Simulation summary

When AsIn6N4P [P3m1, #156] (ε_biax = +1% in the (0001) plane) is calculated with DFT-r2SCAN, the strain perpendicular to the (0001) plane is -0.827 %.
We ran r2SCAN+D3(BJ) on C18H12P4 [P-1, #2] and found that its volume per atom is 12.5 Å3/atom.
When MgV2O6 [P-31m] is calculated with DFT-r2SCAN (remark: doubtful), the effective mass of electrons is 3.74 m0.
When Cu5Ni [P4/mmm] is calculated with TM, the calculated band gap Eg is 0.00 eV.
We ran vdW-DF-C09 on F6PdSn [R-3m, #166] and found that its volume per atom is 12.9 Å3/atom.
We ran PET-OMat-S (machine-learned potential) on Al5Ru6Ti [Cmmm, #65] and found that its volume per atom is 13.8 Å3/atom.
We ran PET-OMat-S+D3(BJ) (machine-learned potential) on ClI5K2Na4 [C2/m, #12] (applied [010]–[001] shear of +1.2%) and found that its E(ε) − E(0) is 0.137 meV per atom and its shearing stress (τ) is 0.109 GPa.
We ran DFT-PBEsol on MnB4 (manganese tetraboride) [Pnnm, #58] (-0.75% uniaxial deformation along [001]) and found that its calculated band gap Eg is 0.00 eV.
We ran DFT-HSE06 on GaRhZr [Pnma, #62] and found that its lowest Γ-point phonon frequency excluding acoustic modes (imaginary reported as negative) is 85.00 1/cm.
When Ni3PtSi4 [Cmc21, #36] (applied [100]–[010] shear of +2.25%) is calculated with DFT-PBEsol, the density of states within about 0.4 eV of the Fermi energy is 0.287 states/eV per atom, the E(ε) − E(0) is 2.202 meV per atom and the shearing stress (τ) is 2.500 GPa.
When Al4CdP4Te [R3m, #160] (in the CdAl4P4Se lattice) is calculated with SCAN, the calculated band gap Eg is 0.33 eV.
When NiRh7Pd2 [C2] (+1.6% biaxial strain in the (001) plane) is calculated with PET-OMat-S (machine-learned potential), the volume per atom is 14.3 Å3/atom.
When Cu7In [Fm-3m, #225] is calculated with optB88-vdW, the density of states within about 0.2 eV of the Fermi energy is 0.234 states/eV per atom.
We ran DFT-PBEsol on ordered In0.2Al0.8P0.2As0.8 [Imm2, #44] and found that its B0 is 71 GPa.
We ran r2SCAN-L on MnAl (manganese aluminum) [Pm-3m, #221] (ε_biax = +0.5% in the (110) plane) and found that its volume per atom is 12.7 Å3/atom.
When Fe2Mn2Ni3 [Imm2, #44] is calculated with MACE-MPA-0 (machine-learned potential), the lowest Γ-point phonon frequency excluding acoustic modes (imaginary reported as negative) is 78.00 1/cm.
When Pb2SeTe2Zn [I4/mmm, #139] is calculated with DFT (LDA), the density of states within about 0.2 eV of the Fermi energy is 0.144 states/eV per atom.
When C2N4Si [Pn-3m, #224] ((111) plane strained biaxially by +3.6%, remaining dimensions unchanged) is calculated with TASK, the median energy of optical excitations is 7.391 eV.
When Nb3Si2Sn2Ti [P3m1, #156] is calculated with OFR2, the density of states within about 0.4 eV of the Fermi energy is 0.524 states/eV per atom.
When Pt2TaTi5 [P-4m2, #115] (in the TaTi5Fe2 lattice) is calculated with vdW-DF-cx, the density of states within about 0.2 eV of the Fermi energy is 0.887 states/eV per atom.
We ran DFT-HSE06 on AlAsIn4N4 [R3m, #160] (+1.2% uniaxial deformation along [0001]) and found that its calculated band gap Eg is 0.00 eV.
When BeCdHgS3 [Imm2, #44] is calculated with DFT-HSE06, the calculated band gap Eg is 1.94 eV.
We ran DFT-PBEsol on PdCuSn4 [P4/mmm] (on the lattice of PdAgSn4) and found that its density of states within about 0.2 eV of the Fermi energy is 0.379 states/eV per atom, its arithmetic mean of the Voigt and Reuss shear moduli is 14.05 GPa, its aggregate Young's modulus Y (VRH) is 39.01 GPa, its single-crystal elastic constant C11 is 78.67 GPa, its single-crystal elastic constant C12 is 55.32 GPa and its single-crystal elastic constant C13 is 43.98 GPa.
When HfLaP2 [R-3m, #166] is calculated with DFT-r2SCAN, the volume per atom is 22.0 Å3/atom.
When AgAuNiSn [P3m1, #156] is calculated with DFT-HSE06, the volume per atom is 17.7 Å3/atom.
We ran HSE12s+SOC on ordered BaZn0.5Mg0.5 [Imm2, #44] (in the Ba2ZnAl lattice) (remark: doubtful) and found that its density of states within about 0.2 eV of the Fermi energy is 0.845 states/eV per atom.
When CrTiH5 [Immm] is calculated with DFT-PBEsol, the lowest Γ-point phonon frequency excluding acoustic modes (imaginary reported as negative) is -831.6 1/cm.
We ran DFT-r2SCAN on AlCo2Cu [P4/mmm, #123] (remark: doubtful) and found that its formation energy is -0.11 eV per atom.
We ran MVS on Hf6PtAl2 [P-62m] and found that its density of states within about 0.2 eV of the Fermi energy is 0.602 states/eV per atom.
We ran rev-vdW-DF2 on ordered HfS1.5Se0.5 [C2/m, #12] and found that its calculated density is 6.301 g/cm3, its mean NN distance is 2.552 angstrom, its lattice constant a is 15.89 angstrom, its cell length b is 3.648 angstrom, its c lattice constant is 12.42 angstrom and its β (conventional cell) is 128.8 deg.
We ran DFT-PBEsol on ordered GeS0.75Te0.25 [C2/m, #12] and found that its volume per atom is 20.6 Å3/atom.
We ran MACE-MPA-0+D3(BJ) (machine-learned potential) on ordered Ba3Hf0.5Zr1.5O7 [Amm2, #38] and found that its formation energy is -3.39 eV per atom.